Calculated properties

bare AlN(10-10), surface Al atom (bonded to 4 N, and to Ga of the adsorbate; 1.0 Å below the adsorbate-free surface's top heavy atom) beside reacted GaEt3 (split into C4H10Ga (on Al and N) and C2H5 (on Al)), coverage 1.08 per nm² / r²SCAN+rVV10 (remark: other products may be lower) / min. Al-N bond distance: 1.85 angstrom / longest Al-N bond distance: 1.89 angstrom / distance from surface Al to the bonded Ga atom of the adsorbate: 2.58 angstrom